crystal	space group	functional	remark	energy of mixing from TiC and TiN in the Fm-3m structure [meV/atom]
Ti<sub>2</sub>CN	P4/mmm	DFT (PBE)	doubtful: it includes the strain energy of another functional's geometry	-35.69